{"formula": "gas-phase dissociation SbMe2(NiPr2) → SbMe(NiPr2) + CH3", "xc": "r2SCAN-D4//ωB97X-D3(BJ)", "remark": "not checked against measurements", "bond dissociation energy at 0 K [eV]": 2.20}
{"formula": "gas-phase dissociation PdCl2(cod) → PdCl(cod) + Cl", "case": "cod: 1,5-cyclooctadiene", "xc": "r2SCAN-D4//ωB97X-D3(BJ)", "remark": "not checked against measurements", "bond dissociation energy at 0 K [eV]": 3.12}
{"formula": "gas-phase dissociation NbF5(PMe3) → NbF5 + PMe3", "xc": "ωB97M-V//ωB97X-D3(BJ)", "remark": "not checked against measurements", "bond dissociation energy at 0 K [eV]": 1.13}
{"formula": "gas-phase dissociation NbCl4(OtBu) → NbCl3(OtBu) + Cl", "xc": "B2GP-PLYP-D3(BJ)//ωB97X-D3(BJ)", "remark": "not checked against measurements", "bond dissociation energy at 0 K [eV]": 3.33}